{"formula": "a-HfO2 (6.7 OH/nm²)", "case": "surface Hf atom (bonded to 6 O, and to O of the adsorbate; 3.2 Å below the adsorbate-free surface's top heavy atom) beside reacted MeSO3H (split into CH3O3S (on Hf) and H (on O)), adsorbed at an areal density of 0.84/nm²", "xc": "HSE06 ΔSCF on r²SCAN+rVV10 geometries", "remark": "its lab check passed, but had no case like this; one small patch, and a learned potential made the glass; its calibration, in a metal, may not carry over; other products may be lower; less sure for a transition metal in a compound", "Hf 4f7/2 core-electron binding energy (CEBE) from the adsorbate-free substrate's vacuum level on a scale anchored to one measured line [eV]": 20.86}